Calculated properties

When C2H4P4 (Cc, monoclinic) (3 GPa) is calculated with HSE06+D3, the lowest q = 0 optical phonon frequency ν_opt (minus sign if imaginary) is 45.76 cm^-1.
When CoNiCu5 (Cm) is calculated with EAM (force field), the lowest q = 0 optical phonon frequency ν_opt (minus sign if imaginary) is 109.6 cm^-1.
When BiGeLiS3 (P3m1, trigonal) is calculated with PBEsol, the lowest q = 0 optical phonon frequency ν_opt (minus sign if imaginary) is 60.39 cm^-1.
We ran HSE06 on FeIr2Nb (P4/mmm, tetragonal) (remark: doubtful) and found that its lowest q = 0 optical phonon frequency ν_opt (minus sign if imaginary) is 92.79 cm^-1.
When ordered Hg0.5Zn0.5S0.25Te0.75 (R3m, rhombohedral) is calculated with Stillinger-Weber (force field), the lowest q = 0 optical phonon frequency ν_opt (minus sign if imaginary) is 29.77 cm^-1.
We ran HSEsol on Mg2HfIn (P4/mmm) and found that its lowest q = 0 optical phonon frequency ν_opt (minus sign if imaginary) is 119.7 cm^-1.
When CeCoRu (Imma, orthorhombic) is calculated with PET-OMat-S (machine-learned potential), the lowest q = 0 optical phonon frequency ν_opt (minus sign if imaginary) is 27.32 cm^-1.
When a nanosheet of ordered BiOCl0.5Br0.5 (biaxial strain ε∥ = -1%) is calculated with SevenNet-l3i5+D3(BJ) (machine-learned potential), the lowest q = 0 optical phonon frequency ν_opt (minus sign if imaginary) is 68.80 cm^-1.
We ran r²SCAN on thallium monotelluride (I4/mcm, tetragonal) and found that its lowest q = 0 optical phonon frequency ν_opt (minus sign if imaginary) is 15.28 cm^-1.
We ran PET-OMAD-S (machine-learned potential) on Ca3PdGa3Ge2 (P-62m) and found that its lowest q = 0 optical phonon frequency ν_opt (minus sign if imaginary) is 98.06 cm^-1.
When C30H10F6N2O4S2 (P21/c) is calculated with rVV10, the lowest q = 0 optical phonon frequency ν_opt (minus sign if imaginary) is 35.36 cm^-1.
When Ca2Ni3 (P-3m1) is calculated with PBEsol, the lowest q = 0 optical phonon frequency ν_opt (minus sign if imaginary) is 84.06 cm^-1.
When GaBPAs (R3m) is calculated with BEEF-vdW, the lowest q = 0 optical phonon frequency ν_opt (minus sign if imaginary) is 97.02 cm^-1.
We ran PET-MAD-S 1.6 (machine-learned potential) on HfLaP2 (R-3m, rhombohedral) and found that its lowest q = 0 optical phonon frequency ν_opt (minus sign if imaginary) is 96.93 cm^-1.
We ran MACE-MPA-0 (machine-learned potential) on AgCrNb2 (P4/mmm, tetragonal) and found that its lowest q = 0 optical phonon frequency ν_opt (minus sign if imaginary) is 45.67 cm^-1.
We ran EAM (force field) on MoPt4 (R-3m, rhombohedral) and found that its lowest q = 0 optical phonon frequency ν_opt (minus sign if imaginary) is 37.59 cm^-1.
When Fe5Mn2Ti (I4/mmm, tetragonal) is calculated with SevenNet-l3i5 (machine-learned potential), the lowest q = 0 optical phonon frequency ν_opt (minus sign if imaginary) is 93.63 cm^-1.
We ran LDA on AgAl2S4 (P-42m) and found that its lowest q = 0 optical phonon frequency ν_opt (minus sign if imaginary) is 77.23 cm^-1.
When Nb2NiRu5 (Pmmm, orthorhombic) is calculated with PET-OMat-S (machine-learned potential), the lowest q = 0 optical phonon frequency ν_opt (minus sign if imaginary) is 125.3 cm^-1.
We ran MACE-MPA-0 (machine-learned potential) on InPt2SbTi2 (I-42d, tetragonal) and found that its lowest q = 0 optical phonon frequency ν_opt (minus sign if imaginary) is 83.41 cm^-1.
We ran PET-MAD-S 1.6 (machine-learned potential) on In4N2PSb (Amm2, orthorhombic) and found that its lowest q = 0 optical phonon frequency ν_opt (minus sign if imaginary) is 48.43 cm^-1.
When Ba2S5Sc2 (Ima2, orthorhombic) is calculated with PET-OMAD-S (machine-learned potential), the lowest q = 0 optical phonon frequency ν_opt (minus sign if imaginary) is 49.65 cm^-1.
We ran MACE-MPA-0 (machine-learned potential) on Ag3AuS2 (R32, rhombohedral) and found that its lowest q = 0 optical phonon frequency ν_opt (minus sign if imaginary) is 34.73 cm^-1.
We ran r2SCAN+D3(BJ) on C6H5N3OS (P21, monoclinic) (2 GPa) and found that its lowest q = 0 optical phonon frequency ν_opt (minus sign if imaginary) is 36.92 cm^-1.
We ran PBEsol on Ni3Y2 (Cmce, orthorhombic) and found that its lowest q = 0 optical phonon frequency ν_opt (minus sign if imaginary) is 70.61 cm^-1.
We ran SG4 on Hg2P4PbSi (I-4, tetragonal) and found that its lowest q = 0 optical phonon frequency ν_opt (minus sign if imaginary) is 33.16 cm^-1.
We ran PET-OMat-S (machine-learned potential) on Cu5Lu (P6/mmm, hexagonal) and found that its lowest q = 0 optical phonon frequency ν_opt (minus sign if imaginary) is 36.84 cm^-1.
We ran r²SCAN on CoMnPtTi (Pmmm, orthorhombic) (remark: doubtful: it relaxed to a cell whose proportions differ from the given one's by over 8%) and found that its lowest q = 0 optical phonon frequency ν_opt (minus sign if imaginary) is 136.1 cm^-1.
We ran r²SCAN on Ni3PtV2 (P4/mmm, tetragonal) and found that its lowest q = 0 optical phonon frequency ν_opt (minus sign if imaginary) is 82.41 cm^-1.
When ZrSiC2 (P-4m2) is calculated with PET-MAD-S 1.6 (machine-learned potential), the lowest q = 0 optical phonon frequency ν_opt (minus sign if imaginary) is 263.3 cm^-1.
We ran PET-OMat-S+D3(BJ) (machine-learned potential) on C6H6N2O2Te (P-1) (at 1.5 GPa) and found that its lowest q = 0 optical phonon frequency ν_opt (minus sign if imaginary) is 55.68 cm^-1.
We ran MACE-MPA-0 (machine-learned potential) on InRh2Ti2 (P4/mbm, tetragonal) and found that its lowest q = 0 optical phonon frequency ν_opt (minus sign if imaginary) is 73.77 cm^-1.